Bi₂FeSc₃Zr₃ (space group P6̄2m), neutral Sc vacancy defect, 27-atom cell | r2SCAN+SOC | electronic density of states near the Fermi level (within about 0.4 eV): 0.942 states/eV per atom
AlFe₂Mn (space group F4̄3m), neutral Al-on-Mn antisite defect, 32-atom cell, from the pure elements | PET-OMat-S (machine-learned potential) | formation enthalpy: -0.08 eV
CN₅NbTi₅ (space group P3m1), neutral Ti vacancy defect (site 5 of 5), 48-atom cell, from the pure elements | HSE06 hybrid DFT (remark: doubtful: it includes the strain energy of another functional's geometry) | formation enthalpy: 2.98 eV
AsLa₂Pd₄Sb₃ (space group P4̄m2), neutral La vacancy defect, 30-atom cell | r2SCAN meta-GGA | electronic density of states near the Fermi level (within about 0.4 eV): 0.443 states/eV per atom
AlMnTe₄ (space group P2/m) | LDA (VWN) | electronic density of states near the Fermi level (within about 0.2 eV): 0.529 states/eV per atom | spin polarization near E_F: 12.65 % | largest single-site spin moment (m_max): 3.016 μB
AsGa₂In₂N₃ (space group P3m1) | r2SCAN meta-GGA | electronic density of states near the Fermi level (within about 0.4 eV): 0.064 states/eV per atom
InGa4Al2P7 (space group R3m), neutral Ga-on-P antisite (site 4 of 7), 42-atom cell, from the pure elements | r2SCAN meta-GGA | formation enthalpy: 3.00 eV
thortveitite-type scandium disilicate, substitutional Re on the Sc site, 1 in 8 | DFT-LDA | net spin magnetisation per cell: 2 μB | largest single-site spin moment (m_max): 1.648 μB
hcp nickel | r2SCAN meta-GGA | magnetization M: 0.73 μB/atom; vs expt.: Ni (fcc, Fm-3m): saturation moment per atom 0.61 μB
TeAsCl, O substituting for Cl in a sheet, 1 in 12 | HSE12s (remark: doubtful) | valence band maximum below the vacuum level: 5.64 eV
RhV₇ (space group Im3̄m), neutral vanadium-on-Rh antisite defect, 32-atom cell | DFT-LDA | electronic density of states near the Fermi level (within about 0.4 eV): 1.332 states/eV per atom
AuAs2F12 (space group P-1), Cl substituting for F (site 5 of 6), 1 in 24 | OFR2 (remark: doubtful: it includes the strain energy of another functional's geometry) | ΔE_sub: 1.23 eV
YbBr₂ (ytterbium(II) bromide) (space group Pnnm), (110) facet, 9.3 Å film | DFT (PBEsol) (remark: 4f levels left out) | CBM depth below vacuum: 3.03 eV
NSi₃Ta₅ (space group P6₃/mcm), neutral Ta vacancy defect (17-fold site), 36-atom cell | r2SCAN meta-GGA | greatest distance moved by any host atom: 0.114 angstrom
Sc2PdAg (space group Fm-3m), (110) surface, 9.4 Å film | vdW-DF3-opt2 | WF: 3.75 eV
FrHgLiSe₂ (space group I4̄m2) | r2SCAN meta-GGA | m_h* (harmonic average over directions): 0.447 mₑ